DFT results

ClFN2Ti2 (P21/m, monoclinic)
functional: r2SCAN+rVV10
shear elastic modulus: 36 GPa
Young's modulus: 87 GPa

O3PbSe (P21/c, monoclinic)
functional: PBE
heat of formation: -1.03 eV/atom
measured: O3PbSe (monoclinic, P21/m): formation enthalpy = -537.6 kJ/mol (298 K)